amorphous Zn62Si24W14 oxide / r2SCAN with HSE06's shift (remark: a learned potential made the glass) / theoretical Tauc gap: 4.05 eV / refractive index at 633 nm: 1.827
amorphous Ge48Te32Se20 / r2SCAN with HSE06's shift (remark: a learned potential made the glass; this method failed a lab check: Tauc gap, between like materials) / theoretical Tauc gap: 0.437 eV
amorphous Hf–Al–Zr–Y–O (15.1 at.% Hf, 9.1 at.% Al, 9.1 at.% Zr, 1.8 at.% Y and 64.9 at.% O) / r2SCAN with HSE06's shift (remark: a learned potential made the glass) / theoretical Tauc gap: 5.35 eV / refractive index at 633 nm: 2.021
amorphous Hf–La–O–N (29.2 at.% Hf, 6.4 at.% La, 57.3 at.% O and 7.1 at.% N) / r2SCAN with HSE06's shift (remark: a learned potential made the glass) / theoretical Tauc gap: 4.27 eV / refractive index at 633 nm: 2.161
amorphous La–Zr–O (21.4 at.% La, 15.5 at.% Zr and 63.1 at.% O) / r2SCAN with HSE06's shift (remark: a learned potential made the glass) / theoretical Tauc gap: 5.22 eV / refractive index at 633 nm: 2.096
amorphous Ta–Ti–Pb–O (15.3 at.% Ta, 10.3 at.% Ti, 7.7 at.% Pb and 66.7 at.% O) / r2SCAN with HSE06's shift (remark: a learned potential made the glass) / theoretical Tauc gap: 4.03 eV / refractive index at 633 nm: 2.214
amorphous Hf77Si15Zr8 oxynitride with 42% N / r2SCAN with HSE06's shift (remark: a learned potential made the glass) / theoretical Tauc gap: 3.43 eV / refractive index at 633 nm: 2.340
amorphous Hf52Zr39La9 oxide / r2SCAN with HSE06's shift (remark: a learned potential made the glass) / theoretical Tauc gap: 5.18 eV / refractive index at 633 nm: 2.130
amorphous Ge78Ta22 oxide / r2SCAN with HSE06's shift (remark: a learned potential made the glass) / theoretical Tauc gap: 5.21 eV / refractive index at 633 nm: 1.698
amorphous Hf23.7Si8Zr1.7O66.7 / r2SCAN with HSE06's shift (remark: a learned potential made the glass) / theoretical Tauc gap: 5.65 eV / refractive index at 633 nm: 1.943
amorphous GaInTe3 / r2SCAN with HSE06's shift (remark: a learned potential made the glass; this method failed a lab check: Tauc gap, between like materials) / theoretical Tauc gap: 0.828 eV
amorphous Si nitride / r2SCAN with HSE06's shift (remark: a learned potential made the glass) / theoretical Tauc gap: 4.43 eV / refractive index at 633 nm: 2.062